With r2SCAN, we obtain for Li7H3O2 (I4/mmm) a computed Eg (direct) of 2.34 eV.

Calculations on Fe2Ba3O7 (Cmce) with r2SCAN+U yield a maximum local moment m_max of 3.38 Bohr magnetons, a net magnetization of 0.55 T and a ferromagnetic stabilization energy relative to the lowest competing magnetic order of 1.2 meV per magnetic atom.

Calculations on K3Sm(PO4)2 (P21/m) with r2SCAN0 (remark: 4f levels left out) yield a computed band gap Eg of 8.05 eV.

Calculations on U3O11H4 (P1) with r2SCAN+rVV10 yield a crystal density of 6.56 g/cm^3, a formation energy ΔEcp relative to the most competing phases of 62 meV/atom and a crystal binding energy relative to isolated atoms of 5.72 eV/atom.

With r2SCAN+rVV10, we obtain for PtI2 (P41212) an enthalpy of formation of -0.09 eV/atom. As measured, PtI2 (phase not stated) has a formation enthalpy of -16.7 kJ/mol (298 K).

Calculations on IrLiTe2 (R-3m) with r2SCAN yield a mean atomic volume of 23.4 Å3/atom.

Calculations on KNiBr3 (P63/mmc) (compare: mixture) with PBEsol against the same mixture yield a PBEsol energy relative to the mixture of competing phases of 19 meV/atom.

Calculations on IrTeCl (P-3) with r2SCAN+D4 yield a net magnetic moment μ of 0.00 μ_B/atom.

With r2SCAN, we obtain for ReNaO3 (P21/c) a crystal density of 7.81 g/cm^3, a formation energy ΔEcp relative to the most competing phases of 51 meV/atom, a crystal binding energy relative to isolated atoms of 5.25 eV/atom and a DOS at EF of 0.28 per eV per atom.

Calculations on Ti5Ge3 (P63/mcm) with PBE yield a computed band gap Eg of 0.00 eV. Experimentally, it has a band gap of 0 eV (metallic, no gap).

With r2SCAN, we obtain for RhFe2Si (R-3m) a net magnetic moment μ of 1.32 μ_B/atom.

Calculations on Os3As2P4 (P2/m) with HSE06 yield a computed band gap Eg of 1.34 eV.

Calculations on PaKSe3 (Pm-3m) with r2SCAN+rVV10 yield a mean atomic volume of 32.5 Å3/atom.

With r2SCAN, we obtain for V2HfS4 (Pmna) a maximum local moment m_max of 2.13 Bohr magnetons, a net magnetization of 0.00 T and a ferromagnetic stabilization energy relative to the lowest competing magnetic order of -277 meV per magnetic atom.

Calculations on FeNi2LiO4 (P2/m) with r2SCAN+U yield a computed Eg (direct) of 1.78 eV.

Calculations on Ni9Zr2Sc (R-3m) with r2SCAN yield a mean atomic volume of 12.7 Å3/atom.

Calculations on TaCsB2O6 (Cc) with HSE06 yield a computed band gap Eg of 5.13 eV.

Calculations on Ni2MoTiB2 (P21/m) with r2SCAN yield a G of 167 GPa and an E of 417 GPa.

With HSE06, we obtain for AlCdLaO4 (I4mm) a computed band gap Eg of 3.47 eV.

With r2SCAN+rVV10, we obtain for RhSbAs (Pmn21) a crystal density of 8.44 g/cm^3, a formation energy ΔEcp relative to the most competing phases of 79 meV/atom, a crystal binding energy relative to isolated atoms of 4.38 eV/atom and a DOS at EF of 0.26 per eV per atom. In experiments on RhSbAs (arsenopyrite, P21/c), the density is 8.55 g/cm³ (298 K).

With r2SCAN, we obtain for CsAgBr3 (C2221) a net magnetic moment μ of 0.00 μ_B/atom.

Calculations on BiSrTe (Pmn21) with r2SCAN (remark: the crystal is unstable) yield an energy change ΔE on giving off solid Te of 1.58 eV/atom.

With HSE06, we obtain for PtPdCsSe3 (C2/m) a computed Eg (direct) of 1.82 eV.

With r2SCAN+rVV10, we obtain for HoBi (Fm-3m) a crystal density of 10.19 g/cm^3, a formation energy ΔEcp relative to the most competing phases of -274 meV/atom and a DOS at EF of 0.12 per eV per atom.

Calculations on BeLiSb (P63mc) with an optimally tuned hybrid (PBE-based, with a spin-orbit correction) yield an offset of the lowest direct gap above the band gap, calculated with the optimally tuned hybrid of 0.42 eV.

With r2SCAN, we obtain for PbCdPt (Pnma) an enthalpy of formation of -0.23 eV/atom.

Calculations on Pd3Cs2Se4 (Fmmm) with r2SCAN yield a crystal density of 5.62 g/cm^3, a formation energy ΔEcp relative to the most competing phases of -85 meV/atom and a crystal binding energy relative to isolated atoms of 3.51 eV/atom.

Calculations on ZnEu2H4Br2 (C2/c) with r2SCAN yield a crystal density of 5.54 g/cm^3, a formation energy ΔEcp relative to the most competing phases of 36 meV/atom and a crystal binding energy relative to isolated atoms of 2.99 eV/atom.

Calculations on CsSb2 (C2/m) with r2SCAN+rVV10 yield an enthalpy of formation of -0.45 eV/atom.

Calculations on Sr2LaAlO5 (I4/mcm) with r2SCAN yield a B0 of 114 GPa.

With r2SCANh, we obtain for half-Heusler MgLiAs a mean atomic volume of 19.4 Å3/atom.

With r2SCAN, we obtain for Na5Ti3O8 (F222) a crystal density of 3.74 g/cm^3, a formation energy ΔEcp relative to the most competing phases of 38 meV/atom and a crystal binding energy relative to isolated atoms of 5.27 eV/atom.